crystal & space group & case & method & remark & result \\
\hline
SnHfNb$_2$S$_8$ & #10 & neutral V$_\text{Nb}$ defect (site 1 of 2), 24-atom cell, chemical potentials of the pure elements & HSE06+D3(BJ) & doubtful: it includes the strain energy of another functional's geometry & defect formation energy 4.76 eV \\
SnGe$_3$Si$_{10}$ & #160 & P$_\text{Si}$ defect (site 7 of 10), 1 out of 30 & DFT (PBEsol) & - & density of states within about 0.4 eV of the Fermi level 0.160 states/eV per atom \\
InAl$_2$NP$_2$ & #119 & - & DFT (LDA) & doubtful: it includes the strain energy of another functional's geometry & energy of formation -0.55 eV per atom \\
NbWS2Te2 & - & Cl substituting for S (next to 2 Nb and 1 W) in a sheet, 1 in 12 & DFT (r2SCAN) & doubtful: the cells may differ in a second way, such as a distortion that only some of them made, so their differences needn't come from the stated change & substitution energy -0.19 eV \\